First-principles data

## hydroxylated monoclinic HfO₂(1̄11) surface (2.3 terminal OH/nm², 2.3 bridging OH/nm²), surface O atom (bonded to 3 Hf; 2.0 Å below the surface's top heavy atom; one of 3 alike)
HSE06 ΔSCF on r2SCAN+rVV10 geometries results
remark: its lab check passed, but had no case like this
O 1s core-electron binding energy (CEBE) relative to vacuum after calibration to a single measured line: 534.74 eV
oxygen 1s core-electron binding energy shift (ΔCEBE) from the same level in the substrate: -0.45 eV

## amorphous SiO₂ bearing 4.1 OH groups per square nanometer, O atom (in C7H9O2Si; bonded to C and Si) of the adsorbed product of the step O-SiPh(OMe)2* + H2O → O-SiPh(OH)(OMe)* + MeOH (earlier: SiPh(OMe)3 binds at O-H and loses OMe as MeOH), surface concentration Γ = 0.69 nm⁻²
HSE06 ΔSCF on r2SCAN+rVV10 geometries results
remark: its lab check passed, but had no case like this; one small patch, and a learned potential made the glass; the surface is metastable, as it has a lower form; the product may have lower forms
E_B(O 1s) (adsorbate-free surface E_vac = 0, calibrated to one experimental line): 538.22 eV
oxygen 1s core-electron binding energy shift (ΔCEBE) from the same level in the substrate: 0.05 eV